{"compound": "amorphous InGaZnO4 with a low mass density of 4.75 g cm⁻³", "system": "O atom (bonded to 1 In, 1 Ga and 1 Zn; 3.18 Å from the defect) at interstitial H (charge +1; as a hydroxyl; nearest metals Ga at 2.4 Å, In at 2.7 Å, Ga at 3.3 Å, Zn at 3.5 Å and Ga at 3.7 Å)", "method": "r2SCAN meta-GGA", "remark": "not checked against measurements; a learned potential made the glass; without the cell's charged background, about 0.2 eV higher per unit of positive charge; with the core hole its sign may differ", "initial-state O 1s binding-energy shift (relative to its element's mean in the defect-free film) [eV]": 0.24, "initial-state O 1s binding-energy shift (relative to the same atom without the defect) [eV]": 0.12}